Calculated properties

Mg3Ge3V2O12 [R3, No. 146] was studied in r²SCAN+U (on a learned potential's structures, which DFT didn't relax again where its forces were small, with any size correction from that potential's own relaxations), where its migration barrier for interstitial Cu along the easiest path equals 0.76 eV. Within r²SCAN (on a learned potential's structures, which DFT didn't relax again where its forces were small, with any size correction from that potential's own relaxations), Ca6Y2O9 [P-31m, No. 162] (ion: Cu, by: interstitial, directions: 1) is found to have a migration barrier for interstitial Cu along the easiest path of 3.49 eV. Mg2GeO4 [Fd-3m, No. 227] (ion: Cu, by: interstitial, directions: 1) was studied in r²SCAN (on a learned potential's structures, which DFT didn't relax again where its forces were small, with any size correction from that potential's own relaxations), where its migration barrier for interstitial Cu along the easiest path equals 0.2 eV. pyrochlore Sm2Ge2O7 (ion: Cu, by: interstitial, directions: 1) was studied in r²SCAN (on a learned potential's structures, which DFT didn't relax again where its forces were small, with any size correction from that potential's own relaxations), where its migration barrier for interstitial Cu along the easiest path equals 1.72 eV.